Calculated properties

compound; space group; system; theory; result
4Hb-TaS2; P63/mmc; +1.5% uniaxial strain along [1-100]; r²SCAN+rVV10; density of states within about 0.4 eV of the Fermi level 0.511 states/eV per atom
tetragonal SrCaNi8Sn4; I422; -; LDA (VWN); density of states within about 0.4 eV of the Fermi level 0.739 states/eV per atom
hexagonal Cr5Ge3C; P6_3/mcm; -; r2SCAN; "density of states within about 0.4 eV of the Fermi level 0.646 states/eV per atom; spin polarisation near the Fermi level 21.48 %; largest spin moment on one atom 2.260 μB"
monoclinic MoZr5N5; C2/m; -; LDA; density of states within about 0.4 eV of the Fermi level 0.512 states/eV per atom
monoclinic Zr3In2S6; C2/m; -; AM05; density of states within about 0.4 eV of the Fermi level 0.401 states/eV per atom
monoclinic Nb2CoAl4; Cm; ferromagnetically ordered; AM05; "density of states within about 0.4 eV of the Fermi level 0.638 states/eV per atom; spin polarisation near the Fermi level -4.73 %; largest spin moment on one atom 0.360 μB"
orthorhombic Al8SiCN4S2; Amm2; -; PBEsol; density of states within about 0.4 eV of the Fermi level 0.133 states/eV per atom
monoclinic NbSnPt2S8; C2/m; -; HSE06; density of states within about 0.4 eV of the Fermi level 0.157 states/eV per atom